Compound & Symmetry & Case & Theory & Remark & Result \\
\hline
TaCo & P4/mmm & - & r2SCAN meta-GGA & - & near-Fermi-level density of states (DOS, window half-width ≈ 0.2 eV) 0.933 states/eV per atom; avg. Fermi velocity vF 4.567 10⁵ m/s \\
TiCr2AlC2 & P63/mmc & uniaxial strain ε = -2% along [0001] & HISS & - & theoretical band gap Eg 0.00 eV \\
PtPd3Te2Se6 & P1 & - & r2SCAN-L & doubtful: it includes the strain energy of another functional's geometry & formation energy -0.31 eV/atom \\
Sc2Ag2Cu2InSn & P-4m2 & - & r2SCAN+SOC & - & V/N 17.7 Å³/atom \\